Simulation summary

rock-salt titanium monocarbide (Fm-3m, cubic) by DFT-PBE -> average DOS within approximately ±0.2 eV of the Fermi level 0.150 states/eV per atom, mean Fermi velocity ⟨v_F⟩ 5.677 10⁵ m/s
CdI2-type FeBr2 (P-3m1), sheet, 4 layers by r2SCAN+rVV10 -> average DOS within approximately ±0.2 eV of the Fermi level 0.838 states/eV per atom, spin polarization P close to the Fermi level -100 %, largest atomic spin magnetic moment 3.579 Bohr magnetons
niobium disilicide, slab cut parallel to the (0001) plane, approximately 13 Å thick by SCAN -> average DOS within approximately ±0.2 eV of the Fermi level 0.635 states/eV per atom
fluorite-type PtAl2 (Fm-3m), (110) surface, 12.6 Å film by DFT (LDA) (remark: doubtful) -> average DOS within approximately ±0.2 eV of the Fermi level 0.395 states/eV per atom
ruthenium oxide, slab cut parallel to the (100) plane, approximately 11 Å thick by RPBE -> average DOS within approximately ±0.2 eV of the Fermi level 0.582 states/eV per atom
rhombohedral SrCu2Ga (R-3m, rhombohedral), (11-20) facet, 8.5 Å thin film by DFT-r2SCAN -> average DOS within approximately ±0.2 eV of the Fermi level 0.612 states/eV per atom
Lu (P63/mmc), (0001) surface, 10.9 Å film by DFT-PBE -> average DOS within approximately ±0.2 eV of the Fermi level 2.352 states/eV per atom
cubic ZrVMnOs (F-43m, cubic) by DFT-PBE (remark: doubtful) -> average DOS within approximately ±0.2 eV of the Fermi level 0.304 states/eV per atom
Cd (I4/mmm), (001) surface, 7.2 Å film by WC -> average DOS within approximately ±0.2 eV of the Fermi level 0.416 states/eV per atom
trigonal PtSeTe (P-3m1, trigonal), (10-10) facet, 17.0 Å thin film by PW91 -> average DOS within approximately ±0.2 eV of the Fermi level 0.429 states/eV per atom
tetragonal iron monotelluride, ultrathin sheet, layer count 2 by optB88-vdW -> average DOS within approximately ±0.2 eV of the Fermi level 0.615 states/eV per atom, spin polarization P close to the Fermi level 8.61 %, largest atomic spin magnetic moment 2.135 Bohr magnetons
tetragonal LaPdGa3 (I-4m2, tetragonal), (100) facet, 6.3 Å thin film by DFT (LDA) -> average DOS within approximately ±0.2 eV of the Fermi level 0.600 states/eV per atom
orthorhombic IrNiSi2 (Pmm2, orthorhombic), (110) facet, 8.9 Å thin film by RPBE -> average DOS within approximately ±0.2 eV of the Fermi level 0.324 states/eV per atom
hexagonal ordered Ta0.5Nb0.5C (P-6m2, hexagonal), (11-20) facet, 5.5 Å thin film by BLYP -> average DOS within approximately ±0.2 eV of the Fermi level 0.275 states/eV per atom
orthorhombic CoCuGe2 (Pmn21, orthorhombic), (100) facet, 8.7 Å thin film by DFT-r2SCAN -> average DOS within approximately ±0.2 eV of the Fermi level 0.566 states/eV per atom
trigonal CuZnS2 (P3m1, trigonal), (11-20) facet, 3.8 Å thin film by DFT-PBE -> average DOS within approximately ±0.2 eV of the Fermi level 0.382 states/eV per atom